DFT results

[HSE06] N replacing O near the interface of an amorphous HfO₂ layer on amorphous InGa₃Zn₂O₈, 1.9 Å deep in the a-HfO₂ layer measured from interface 1, bonded to 3 Hf and 1 Zn (remark: one site in one model; one charge is only metastable; includes a wider rearrangement of the stack; not converged with the cell's size; this method missed its lab check): vertical defect level above the valence band edge of amorphous InGa₃Zn₂O₈, charge state +3 to +4 = 1.40 eV, E(q = +4, geometry of q = +3) − E(q = +4, relaxed geometry) = 1.67 eV, ΔQ = (Σ m_i ΔR_i²)^½ between charge states +4 and +3 = 6.0 amu^½ Å
[HSE06] interstitial indium near the interface between amorphous Al₂O₃ and the underlying amorphous InGa₃Zn₂O₈, host a-Al₂O₃, depth from interface 2: 4.9 Å, bonded neighbors: 5 O at q = +3, 2 O at q = +1 (remark: one site in one model; one charge is only metastable; includes a wider rearrangement of the stack; the defect moves or rebonds away from this site; this method missed its lab check; includes rebonding): vertical defect level above the valence band edge of amorphous InGa₃Zn₂O₈, charge state +2 to +3 = 1.10 eV, E(q = +3, geometry of q = +2) − E(q = +3, relaxed geometry) = 2.08 eV, ΔQ = (Σ m_i ΔR_i²)^½ between charge states +3 and +2 = 11.6 amu^½ Å